{"formula": "CsNa2Bi", "sg": "Fm-3m", "case": "(110) surface, 5.7 Å film", "xc": "HSE06", "theoretical minimum direct band gap [eV]": 0.418}